crystal; space group; case; method; result
Cu2Al3; P-3m1; Hf substituting for Al (11-fold site), 1 in 27; PET-MAD-S 1.6 (machine-learned potential); substitution energy 0.87 eV
monoclinic TlHCl2; P21/m, #11; -; HISS+SOC; computed electronic band gap 4.43 eV
cubic Cs2PoI6(111) surface; Fm-3m, #225; 13.5 Å thick film; HSE06; "average nearest-neighbor distance 3.241 Å; height difference between the highest and lowest nuclei in the film 10.42 Å; shortest interatomic contact 2.978 Å"
TiAu8; I4/mmm; -; r2SCAN; mean density of states in a window of roughly ±0.4 eV centred on EF 0.651 states/eV per atom